ordered In₀.₅Al₀.₅P [#26]; HSE; theoretical bandgap energy 2.19 eV [measured: In0.5Al0.5P (alloy, F-43m): smallest direct gap 2.61 eV (film, 6e+17 carriers per cm³, p-type cladding layer in laser structure, photoreflectance)]
Hf3TeS [P4/nmm]; r²SCAN+D4; net magnetic moment μ 0.00 μB/atom
BiHf3Si3BO16 [P-4m2]; r²SCAN+rVV10; volume 10.5 A^3/atom
BaTmCuS₃ [#62]; HSE (remark: 4f levels left out); theoretical bandgap energy 1.80 eV
Ni₂Pt₃ [#2]; r²SCAN; density 16.90 g cm⁻³; energy relative to competing phases 56 meV/atom; cohesive energy Ec 5.34 eV atom⁻¹; DOS at EF 0.76 per eV per atom
Sc₃ZrC₂SbHF [#186]; r²SCAN; density 5.04 g cm⁻³; cohesive energy Ec 5.63 eV atom⁻¹; DOS at EF 0.412 per eV per atom
Ti₅N₄ [#87]; GGA-PBEsol; phonon-limited electrical resistivity at 300 K in the lowest-resistivity direction 38.26 μΩ-cm; resistivity anisotropy ρ_max/ρ_min 1.01; ρph(77 K) from Ziman's resistivity formula 2.09 μΩ-cm; temperature coefficient of the phonon-limited resistivity at 300 K 0.476 % per K; Drude relaxation time at 300 K 8.4 fs; plasma frequency (PBEsol) 3.88 eV
Li₂CuPSe₄ [#82]; DD-r²SCANH with spin-orbit coupling; difference between the lowest direct and fundamental band gaps (E_dir − Eg) in DD-r2SCANH 0.01 eV
Ac₃BiS₃ [#161], (101̄0) surface; r²SCAN+rVV10 (remark: may be polar); surface energy σ 0.81 J m⁻²
SbAsS₃ [#62], Ge_As; the study of a defect (r²SCAN+rVV10, against HSE06's band edges); defect formation enthalpy at mid-gap EF under the growth conditions most favourable to the defect 0.39 eV
MnCo4Al5 [P4/m], (211) surface; r²SCAN; surface energy σ 2.06 J m⁻²
Hg₂Mo₃IBr₇ [#2]; r²SCAN+rVV10; volume 29.6 A^3/atom
Mn4Se3Br2 [P-3m1]; HSE; theoretical bandgap energy 1.22 eV
CaY₆ThC₁₀ [#10]; r²SCAN; net magnetic moment μ 0.00 μB/atom
NaSr₆O₆F [#148], (32̄1̄2) surface; GGA-PBEsol; surface energy σ 0.53 J m⁻²
NaLiCd₂Al₂F₁₂ [#142]; r²SCAN+rVV10; B0 69 GPa
Sr₂Ca₃As₃ [#193]; HSE; theoretical bandgap energy 0.00 eV
Ba₅Sr₂O₅(O₂)₂ [#139]; HSEsol; theoretical minimum direct energy gap 3.39 eV; density 5.82 g cm⁻³; energy relative to competing phases 36 meV/atom
Ca₃Ga₂V₃O₁₂ [#230], neutral v_Ga; r²SCAN; net magnetic moment of the vacancy supercell relative to the pristine supercell -3 Bohr magnetons
Sm₂IrB₃ [#191]; r²SCAN (remark: 4f moments left out); net magnetic moment μ 0.00 μB/atom
RaPd₅ [#191]; GGA-PBEsol; Wulff-averaged surface energy 1.30 J m⁻²; fractional area of the dominant set of symmetry-equivalent faces on the Wulff polyhedron 30 %; flatness of the equilibrium crystal habit 1; elongation of the Wulff polyhedron 1.13; equilibrium crystal shape (ECS) sphericity Ψ 0.98; 5 nm particle formation energy -0.067 eV atom⁻¹
Zr4C2O [C2/m]; r²SCAN; net magnetic moment μ 0.00 μB/atom
Ti2HgH [P4/nmm]; r²SCAN; B0 113 GPa
PaCuSi [#194]; HSE; theoretical bandgap energy 0.00 eV
HfTa5O8(PO4)2(P2O7)F3 [P-1]; r²SCAN+rVV10; net magnetic moment μ 0.00 μB/atom
Ti₂FeCo₃Sn₂ [#224]; r²SCAN; shear elastic modulus 93 GPa; E 233 GPa
TlGa₃(BO₃)₄ [#167], (011̄2) surface, atoms: as cut; r²SCAN+rVV10; semilocal IP 7.59 eV; electron affinity Eea calculated with a semilocal XC functional 4.24 eV
V7FeB8 [Pmm2]; r²SCAN; B0 278 GPa
BPH [#164]; r²SCAN; density 2.00 g cm⁻³; energy relative to competing phases 71 meV/atom; cohesive energy Ec 4.23 eV atom⁻¹
Ba8O7(O2) [P4/mbm]; r²SCAN; B0 74 GPa
Y₂Al₂Si₂As [#166]; r²SCAN+rVV10; theoretical bandgap energy 0.00 eV
ordered Ga₀.₅Al₀.₅Te [#160]; r²SCAN+rVV10; volume 30.7 A^3/atom